- rearranged form of bare β-Si3N4(0001), one impact of a neutral 25 eV He atom, incident along the normal, on a line that passes 1.78 Å from N 0.8 Å below the top and 0.46 Å from Si 1.9 Å below the top, slab at 0 K, depths below the host's highest atom, negative above it: r2SCAN molecular dynamics (remark: the pseudopotentials make the closest collision's repulsion too low; one trajectory, not a mean) slab KE at t = 0.4 fs 0.00 eV, slab KE at t = 2.2 fs 0.00 eV, slab KE at t = 4.1 fs 0.00 eV, slab KE at t = 6 fs 0.02 eV, slab KE at t = 8.4 fs 0.62 eV, slab KE at t = 8.9 fs 1.15 eV